{"formula": "orthorhombic GaMgKF6", "sg": "Imma, #74", "xc": "r2SCAN", "electron mass parallel to the b-axis [mₑ]": 0.57, "m_e* along a [mₑ]": 0.59, "effective mass of electrons along the crystallographic c axis [mₑ]": 0.59}
{"formula": "Ag10Si3S11", "sg": "P-1", "xc": "r2SCAN", "electron mass 25° off the [1−10] direction [mₑ]": 0.26, "conduction-band effective mass normal to the (001) plane [mₑ]": 0.32, "electron mass 11° off the [110] direction [mₑ]": 0.35}
{"formula": "rhombohedral V3NaK2F12", "sg": "R-3, #148", "xc": "r2SCAN+U", "m_e* in the ab plane [mₑ]": 30}
{"formula": "LiFeP2O7", "sg": "C2", "xc": "r2SCAN+U", "electron mass parallel to the b-axis [mₑ]": 34, "m_e* along a [mₑ]": 39}
{"formula": "Tl2BiInCl6", "sg": "R3", "xc": "r2SCAN+rVV10", "m_e* in the ab plane [mₑ]": 4.1, "effective mass of electrons along the crystallographic c axis [mₑ]": 0.55}
{"formula": "Ti2ON2", "sg": "P1", "xc": "r2SCAN", "m_e* at 9° from a [mₑ]": 0.89, "electron mass 19° off the [01−1] direction [mₑ]": 0.92, "electron effective mass m* along a direction tilted 14° from the reciprocal axis b* [mₑ]": 0.97}
{"formula": "triclinic C22H24N4NiO8", "sg": "P-1, #2", "xc": "r2SCAN+rVV10", "effective mass of electrons at an angle of 7° to the normal of the (100) plane [mₑ]": 7.5, "electron effective mass at 9° from the b axis [mₑ]": 10}
{"formula": "orthorhombic NbOF3", "sg": "Cmcm, #63", "xc": "r2SCAN+rVV10", "effective mass of electrons along the crystallographic c axis [mₑ]": 0.35, "electron mass parallel to the b-axis [mₑ]": 0.61}
{"formula": "monoclinic AgYBaTe2Se", "sg": "C2/m, #12", "xc": "r2SCAN+rVV10", "electron mass parallel to the b-axis [mₑ]": 0.32, "effective mass of electrons at an angle of 9° to the normal of the (100) plane [mₑ]": 0.96, "electron effective mass at 9° from the c axis [mₑ]": 2.0}
{"formula": "monoclinic HfGa3Br7", "sg": "Cm, #8", "xc": "r2SCAN+rVV10", "electron mass parallel to the b-axis [mₑ]": 0.99, "m_e* at 17° from a [mₑ]": 3.1, "electron effective mass at 17° from c* [mₑ]": 6.8}
{"formula": "Li4FeN2", "sg": "P-1", "xc": "r2SCAN", "electron effective mass at 18° from the b axis [mₑ]": 0.83, "electron effective mass at 7° from the c axis [mₑ]": 2.6, "effective mass of electrons at an angle of 19° to the normal of the (100) plane [mₑ]": 4.8}
{"formula": "orthorhombic AlNaP2S6", "sg": "Fdd2, #43", "xc": "r2SCAN", "effective mass of electrons along the crystallographic c axis [mₑ]": 0.38, "m_e* along a [mₑ]": 2.2, "electron mass parallel to the b-axis [mₑ]": 3.2}
{"formula": "rhombohedral Rh3MnK3S8", "sg": "R-3m, #166", "xc": "r2SCAN", "m_e* in the ab plane [mₑ]": 0.75, "effective mass of electrons along the crystallographic c axis [mₑ]": 2.1}
{"formula": "monoclinic Sc2C3N6", "sg": "C2/m, #12", "xc": "r2SCAN", "electron effective mass at 2° from the c axis [mₑ]": 0.34, "electron mass parallel to the b-axis [mₑ]": 2.7, "effective mass of electrons at an angle of 2° to the normal of the (100) plane [mₑ]": 18}
{"formula": "triclinic C20H10La2O18", "sg": "P-1, #2", "xc": "r2SCAN+rVV10", "electron mass 8° off the [101] direction [mₑ]": 5.4, "electron mass 26° off the [1−10] direction [mₑ]": 17, "electron mass 19° off the [11−1] direction [mₑ]": 34}
{"formula": "orthorhombic Ca2GeP2", "sg": "Cmc2_1, #36", "xc": "r2SCAN", "m_e* along a [mₑ]": 0.14, "effective mass of electrons along the crystallographic c axis [mₑ]": 0.95, "electron mass parallel to the b-axis [mₑ]": 1.5}
{"formula": "monoclinic MnTlNaBr4", "sg": "P2_1/m, #11", "xc": "r2SCAN+U+rVV10", "electron effective mass at 5° from the c axis [mₑ]": 0.73, "effective mass of electrons at an angle of 5° to the normal of the (100) plane [mₑ]": 4.8, "electron mass parallel to the b-axis [mₑ]": 6.1}
{"formula": "monoclinic MnCd5Br12", "sg": "C2/m, #12", "xc": "r2SCAN+U+rVV10", "m_e* along a [mₑ]": 0.30, "electron mass parallel to the b-axis [mₑ]": 0.30, "conduction-band effective mass normal to the (001) plane [mₑ]": 0.35}
{"formula": "tetragonal MnSrCl4", "sg": "I4_1/amd, #141", "xc": "r2SCAN+U+rVV10", "m_e* in the ab plane [mₑ]": 1.8, "effective mass of electrons along the crystallographic c axis [mₑ]": 1.2}
{"formula": "tetragonal CaAgTlF6", "sg": "P4_2nm, #102", "xc": "r2SCAN", "m_e* in the ab plane [mₑ]": 0.68, "effective mass of electrons along the crystallographic c axis [mₑ]": 0.65}
{"formula": "trigonal SnTlCsBr6", "sg": "P312, #149", "xc": "r2SCAN+rVV10", "m_e* in the ab plane [mₑ]": 2.3, "effective mass of electrons along the crystallographic c axis [mₑ]": 1.4}
{"formula": "rhombohedral Ga3In14Pt2O8F15", "sg": "R-3, #148", "xc": "r2SCAN", "m_e* in the ab plane [mₑ]": 0.43, "effective mass of electrons along the crystallographic c axis [mₑ]": 1.8}
{"formula": "triclinic C16H15", "sg": "P-1, #2", "xc": "r2SCAN+rVV10", "electron effective mass at 10° from the b axis [mₑ]": 1.0, "effective mass of electrons at an angle of 12° to the normal of the (100) plane [mₑ]": 4.1}
{"formula": "monoclinic PuTl2RbF6", "sg": "P2_1/c, #14", "xc": "r2SCAN", "electron effective mass at 14° from c* [mₑ]": 0.84, "electron mass parallel to the b-axis [mₑ]": 1.7, "m_e* at 14° from a [mₑ]": 1.8}